Crystal; Symmetry; Method; Remark; Result
Ti3CuAl2; P4/mmm; MACE-MPA-0 (machine-learned potential); -; "shear modulus (Hill average) 58.43 GPa; Young's modulus (Hill average) 151.6 GPa; elastic constant C11 190.9 GPa; elastic constant C12 77.21 GPa; elastic constant C13 106.0 GPa; elastic constant C33 163.4 GPa"
CaSnN2O8; C2/m; MACE-MPA-0 (machine-learned potential); doubtful: the cell is unstable against strain in DFT; "shear modulus (Hill average) 40.75 GPa; Young's modulus (Hill average) 105.1 GPa; Poisson's ratio (Hill average) 0.290; longitudinal speed of sound in a polycrystal 6.148 km/s; transverse speed of sound in a polycrystal 3.343 km/s; elastic Debye temperature 485.7 K"
Li3TaSe4; P-43m; PET-OMat-S (machine-learned potential); -; "shear modulus (Hill average) 5.20 GPa; Young's modulus (Hill average) 13.16 GPa; elastic constant C11 24.83 GPa; elastic constant C12 1.65 GPa; elastic constant C44 2.83 GPa; Poisson's ratio (Hill average) 0.266"
LuBiO4; C2/c; DFT-PBEsol; -; "shear modulus (Hill average) 57.58 GPa; Young's modulus (Hill average) 152.4 GPa; Poisson's ratio (Hill average) 0.323; longitudinal speed of sound in a polycrystal 4.735 km/s; transverse speed of sound in a polycrystal 2.421 km/s"
CaZnPtGe2; I-4m2; PET-OMAD-S (machine-learned potential); doubtful: the cell is unstable against strain in DFT; "shear modulus (Hill average) 29.45 GPa; Young's modulus (Hill average) 79.62 GPa; elastic constant C11 135.4 GPa; elastic constant C12 42.78 GPa; elastic constant C13 78.30 GPa; elastic constant C33 154.2 GPa"
HfTaAsP; P6_3mc; PET-OMat-S (machine-learned potential); -; "shear modulus (Hill average) 75.29 GPa; Young's modulus (Hill average) 193.9 GPa; elastic constant C11 218.7 GPa; elastic constant C12 103.8 GPa; elastic constant C13 126.5 GPa; elastic constant C33 223.0 GPa"
Y2RuCo3; R-3m; MACE-MPA-0 (machine-learned potential); -; "shear modulus (Hill average) 31.81 GPa; Young's modulus (Hill average) 87.18 GPa; elastic constant C11 153.8 GPa; elastic constant C12 90.66 GPa; elastic constant C13 88.42 GPa; elastic constant C33 166.7 GPa"
Ba2CuO2F2; I4/mmm; SevenNet-l3i5 (machine-learned potential); -; "shear modulus (Hill average) 35.89 GPa; Young's modulus (Hill average) 93.01 GPa; elastic constant C11 139.7 GPa; elastic constant C12 59.43 GPa; elastic constant C13 42.21 GPa; elastic constant C33 120.4 GPa"
LiCaBi; P6_3mc; PET-OMAD-S+D3(BJ) (machine-learned potential); -; "shear modulus (Hill average) 8.95 GPa; Young's modulus (Hill average) 24.16 GPa; elastic constant C11 50.58 GPa; elastic constant C12 18.39 GPa; elastic constant C13 17.85 GPa; elastic constant C33 35.49 GPa"
Ba2Sr2Ti2Te3Se5; P1; PET-OMat-S (machine-learned potential); -; "shear modulus (Hill average) 10.59 GPa; Young's modulus (Hill average) 27.13 GPa; highest zone-centre vibration of the computed cell 356.8 cm⁻¹; Poisson's ratio (Hill average) 0.281; longitudinal speed of sound in a polycrystal 2.765 km/s; transverse speed of sound in a polycrystal 1.525 km/s"
TiNb2Sb; P42/mmc; MACE-MPA-0 (machine-learned potential); -; "shear modulus (Hill average) 85.38 GPa; Young's modulus (Hill average) 219.9 GPa; elastic constant C11 302.1 GPa; elastic constant C12 98.81 GPa; elastic constant C13 112.0 GPa; elastic constant C33 306.3 GPa"
Na2CuPS4; I-4; DFT-PBEsol; -; "shear modulus (Hill average) 9.79 GPa; Young's modulus (Hill average) 26.92 GPa; elastic constant C11 69.84 GPa; elastic constant C12 30.90 GPa; elastic constant C13 35.11 GPa; elastic constant C33 31.58 GPa"